Simulation summary

| crystal | case | method | remark | result |
|---|---|---|---|---|
| an O vacancy near the interface of amorphous Al2O3 on amorphous SiO2 | 5.2 Å into the amorphous Al2O3 from interface 1 | r²SCAN | one site in one model; the glass itself may hold the carrier; the same calculation in HSE06 missed its lab check | thermodynamic charge-state transition energy (0/-2) measured from the valence band top of amorphous Al2O3 4.23 eV |
| interstitial O near the interface of Al2O3 on cation-terminated In0.5Ga0.5As(001) | 6.0 Å into the In0.5Ga0.5As from interface 2, the lower cation-terminated (001) face of In0.5Ga0.5As against Al2O3, bonded to 1 As + 1 Ga + 1 In at charge +2, bonded to 2 Ga + 2 In at charge -2 | HSE06 | one site in one model; one charge is only metastable; its depth differs with its charge; this method missed its lab check | thermodynamic charge-state transition energy (0/-2) measured from the valence band top of amorphous Al2O3 2.98 eV; Ec − E(0/-2), amorphous Al2O3 2.46 eV |
| interstitial H near the Al2O3–InAs(001) interface (In-terminated InAs) | 7.1 Å into the InAs from interface 1, the upper cation-terminated (001) face of InAs against Al2O3, bonded to 1 As at charge +1, bonded to 1 In at charge -1 | HSE06 | one site in one model; one charge is only metastable; its depth differs with its charge; this method missed its lab check | thermodynamic charge-state transition energy (0/-1) measured from the valence band top of amorphous Al2O3 2.85 eV; Ec − E(0/-1), amorphous Al2O3 2.59 eV |
| an O vacancy near the interface of amorphous Al2O3 on β-Ga2O3(-201) | 3.3 Å into the β-Ga2O3 from interface 1, at a site bonded to 3 Ga | HSE06 | one site in one model; a metastable level; this method missed its lab check | thermodynamic charge-state transition energy (+1/0) measured from the valence band top of amorphous Al2O3 2.17 eV; Ec − E(+1/0), amorphous Al2O3 3.26 eV |